Calculated properties

Compound, System, Method, Remark, Bond length F-Ga (to the surface) [Å], Height above the adsorbate-free surface's top heavy atom [Å]
bare β-Ga2O3(010), "F atom (bonded to Ga of the surface) of reacted WF6 (split into F5W (on Ga and O) and F (on Ga)), coverage 0.73 per nm²", r2SCAN+rVV10, "the surface is metastable, as it has a lower form; other products may be lower", 1.75, 1.6